DFT results

Within one-shot HSE06 on r²SCAN+rVV10 orbitals and geometries, a freestanding HfO₂ membrane with (1̄11) faces and 10 cation layers, derived from the monoclinic P21/c polymorph (zero adsorbate coverage) (remark: not checked against measurements; the k-mesh can miss a band edge) is found to have an ionization energy averaged over both surfaces of 7.60 eV, a depth of the conduction band minimum below the vacuum level, averaged over both faces of 2.25 eV and a calculated Eg (counting any surface states) of 5.35 eV.